Simulation summary

Crystal  Case  Functional  Bader atomic charge q(Ru) in the electronic ground state [e]  Bader charge of Ru with the core hole (hole charge included) [e]
clean (0001) surface of ruthenium  surface Ru atom (bonded to 9 Ru, and to N of the adsorbate; level with the adsorbate-free surface's top heavy atom; one of 3 alike) beside intact adsorbed benzotriazole, adsorbate coverage of 0.99 per nm²  r2SCAN on r2SCAN+rVV10 geometries  0.08  -0.20